{"formula": "isolated neutral Al–Mo atom pair", "case": "putative electronic ground state", "xc": "scalar-relativistic r2SCAN", "highest occupied orbital energy (0.2 Å apart) [eV]": -2.83, "highest occupied orbital energy (0.25 Å apart) [eV]": -2.72, "highest occupied orbital energy (0.3 Å apart) [eV]": -2.78, "highest occupied orbital energy (0.35 Å apart) [eV]": -2.97, "highest occupied orbital energy (0.4 Å apart) [eV]": -3.22, "highest occupied orbital energy (0.45 Å apart) [eV]": -4.09}
{"formula": "underdense amorphous InGaZnO4 of density 5.24 g/cm³", "case": "O atom (bonded to 2 In and 1 Ga; 2.09 Å from the defect) at interstitial H (charge -1; as a hydroxyl; nearest metals Zn at 2.7 Å, In at 2.7 Å, Ga at 3.0 Å, Ga at 3.1 Å and In at 3.2 Å)", "xc": "LAK on r2SCAN geometries", "remark": "such values missed their lab check; a learned potential made the glass; metals trap two of the electrons, and in HSE06 such forms are almost never as stable as charge +1; includes a lasting rearrangement of the glass", "quadrupole coupling C_Q of ¹⁷O [MHz]": 4.20}